DFT results

Compound  Symmetry  Functional  N_4d(E_F) of Ag in states/(eV·Ag atom)  N_3p(E_F) of Al in states/(eV·Al atom)
Ag-Al compound Ag5Al4  I4/mmm  DFT-r2SCAN  0.067  0.27